Simulation summary

According to HSE06@PBE, Mg5CdO6 (magnesium cadmium oxide) (C2/m) has a calculated energy gap of 4.5 eV. At the HSEsol level, HfSrSb2S2 (P4mm) shows a calculated energy gap of 0.0 eV. At the PBE level, LaCuOSe (P4/nmm) shows a calculated energy gap of 1.5 eV. Measurements on it find a band gap of 2.8 eV (direct). According to MS2, a nanosheet of WTaS4 (tungsten tantalum sulfide) has a calculated energy gap of 0.0 eV. At the GW (G₀W₀@PBE) level, BaTiO3 (Amm2) (-1.6% biaxial strain in the (001) plane) (remark: doubtful: the step to a band edge, which was taken from another method's bands, may not hold here) shows a calculated energy gap of 3.7 eV. Experiment gives unstrained BaTiO3 (tetragonal, P4mm) a band gap of 3.3 eV. According to HSE06@PBE, GaAl3PAs3 (Pm) has a calculated energy gap of 1.9 eV. At the HSE06@PBE level, MgPbO2 (P4mm) shows a calculated energy gap of 2.7 eV. At the PBEsol level, ordered Sn0.5Ge0.5Te (C2/m) (R-3m order) (remark: doubtful: the gap is so narrow that the bands may be crossed or inverted) shows a calculated energy gap of 0.1 eV.